When TiSiO4 [I-4] (+3% biaxial strain in the (001) plane, other dimensions held) is calculated with G0W0+BSE, the E$_{B}$ of the lowest-lying direct exciton is 2.253 eV, the optical gap (lowest bright exciton) is 5.552 eV and the refractive index at λ = 589 nm from the Bethe–Salpeter equation is 1.612.
We ran HSE06+BSE on ordered Mg$_{2}$Si$_{0.5}$Ge$_{0.5}$O$_{4}$ [P3m1, #156] and found that its E$_{B}$ of the lowest-lying direct exciton is 0.801 eV and its refractive index at λ = 589 nm from the Bethe–Salpeter equation is 1.767.
We ran HSE06+BSE on monoclinic TaInO$_{4}$ (-0.5% uniaxial strain along [010]) and found that its E$_{B}$ of the lowest-lying direct exciton is 0.527 eV and its refractive index at λ = 589 nm from the Bethe–Salpeter equation is 2.232.
When InBr$_{3}$ [C2/m, #12] is calculated with HSE06+BSE, the E$_{B}$ of the lowest-lying direct exciton is 1.005 eV, the optical gap (lowest bright exciton) is 3.311 eV and the refractive index at λ = 589 nm from the Bethe–Salpeter equation is 2.149.
When ZnAgAsO$_{4}$ [I$\bar{4}$, #82] (+0.75% biaxial strain in the (001) plane) is calculated with HSE06+BSE, the E$_{B}$ of the lowest-lying direct exciton is 0.616 eV, the optical gap (lowest bright exciton) is 2.744 eV and the refractive index at λ = 589 nm from the Bethe–Salpeter equation is 1.946.
When ordered Mg$_{0.8}$Zn$_{0.2}$O [I4/mmm, #139] (at 9 GPa) is calculated with HSE06+BSE, the E$_{B}$ of the lowest-lying direct exciton is 0.469 eV, the optical gap (lowest bright exciton) is 5.597 eV and the refractive index at λ = 589 nm from the Bethe–Salpeter equation is 1.851.
We ran HSE06+BSE on PbCsCO$_{3}$F [P$\bar{6}$m2, #187] (+0.5% biaxial strain in the (0001) plane) and found that its E$_{B}$ of the lowest-lying direct exciton is 0.680 eV, its optical gap (lowest bright exciton) is 4.346 eV and its refractive index at λ = 589 nm from the Bethe–Salpeter equation is 2.004.
When Cs2SrCdCl6 [Fm-3m] is calculated with HSE06+BSE, the E$_{B}$ of the lowest-lying direct exciton is 0.909 eV and the refractive index at λ = 589 nm from the Bethe–Salpeter equation is 1.816.